Calculated properties

Compound; Symmetry; System; Theory; Remark; Result
C54 TiSi2; Fddd; +0.5% biaxial strain in the (001) plane; r2SCAN meta-GGA; -; density of states within about 0.2 eV of the Fermi level 0.343 states/eV per atom
Hg2SeTe; R3m, no. 160; +3% biaxial strain in the (10-10) plane; DFT (PBEsol); -; "lattice constant c 22.56 Å; density 7.771 g/cm³; mean distance to the nearest neighbour 2.716 Å; shortest distance from Se to its first shell of neighbours 2.674 Å; longest distance from Se to its first shell of neighbours 2.739 Å; strain normal to the (10-10) plane -3.246 %"
CuNiCo2; Pmm2, no. 25; -3.6% biaxial strain in the (001) plane, other dimensions held; r2SCAN meta-GGA; -; net moment 1.0 μB/atom
Zn2CdMgS4; P3m1, no. 156; -2% uniaxial strain along [0001]; GLLB-SC; -; hole mass (harmonic mean over directions) 0.617 m_e
ZrSSe; P3m1, no. 156; -; MACE-MPA-0+D3(BJ) (machine-learned potential); -; volume 23 Å³/atom
TiZrSr2O6; I4/m, no. 87; -1% uniaxial strain along [001]; r2SCAN meta-GGA; -; mean transverse strain 0.293 %
AlAgCo; I4mm, no. 107; -1.6% uniaxial strain along [001]; DFT (PBE); -; volume 14 Å³/atom
Al2O3; Pna2_1, no. 33; +4.5% shear strain between [001] and [010]; DFT (PBE); -; "mean distance to the nearest neighbour 1.813 Å; shortest distance from O to its first shell of neighbours 1.756 Å; longest distance from O to its first shell of neighbours 2.390 Å"
VMn2SbS5; -; freestanding sheet; DFT (PBEsol); -; "density of states within about 0.2 eV of the Fermi level 0.526 states/eV per atom; spin polarisation near the Fermi level 52.83 %; largest spin moment on one atom 4.039 μB"
PdAg2H4; I4/mmm, no. 139; -; DFT-LDA; -; density of states within about 0.2 eV of the Fermi level 0.060 states/eV per atom
TaWCo6; P-6m2; -2% biaxial strain in the (10-10) plane; MACE-MPA-0 (machine-learned potential); -; volume 12 Å³/atom
TaSi2; P6_222, no. 180; on the lattice of TaGe2; PET-OMat-S (machine-learned potential); without LO-TO splitting; top optical phonon 343 cm-1